[HSE06] ScGaIn6Al2N10 in C2, no. 5: ΔH_mix relative to ScIn3AlN5 (Imm2) and GaIn3AlN5 (Imm2) = 2.096 meV per atom